tetragonal MoSi$_{2}$ (I4/mmm), Nb hopping between interstitial positions by RPBE on r2SCAN geometries (remark: not checked against measurements; may not be converged with the cell's size) -> transition-state solution energy of Nb, highest saddle, vs. elemental bulk Nb 8.29 eV